Computed values

Zr$_{4}$PbSiN$_{2}$ [P2/m] / DFT (r2SCAN) / elastic Debye temperature 374.0 K
Ga2BNP2 [Cm] / SevenNet-l3i5 (machine-learned potential) / elastic Debye temperature 429.6 K